Computed values

Calculations on 4H-SiC (P63mc) with Bi on 2.08% of the Si sites (1.0×10²¹ cm⁻³) (periodic array of neutral dopants, site beside 4 C (quasi-cubic), at the undoped r2SCAN lattice, site symmetry 3m, no spin-orbit coupling) with TASK on r2SCAN geometries (remark: not checked against measurements; another form is close in energy, and other methods may prefer it) yield a mean energy of the minority-spin Bi s level in the conduction band (above the valence band edge) of 2.90 eV, a bottom of the minority-spin Bi s level in the conduction band (above the valence band edge) of 2.39 eV, a top of the minority-spin Bi s level in the conduction band (above the valence band edge) of 3.12 eV, a filling of the minority-spin Bi s level in the conduction band of 35 % and a share on Bi of the minority-spin Bi s level in the conduction band of 31 %.